Calculated properties

compound, space group, system, method, absorption coefficient α at λ = 589 nm from the HSE06 band structure [per μm], independent-particle optical dielectric constant from the HSE06 band structure
Ca9SiSb2N2, P-3m1, wavelength: 589, HSE06 with independent particles, 28.25, 9.87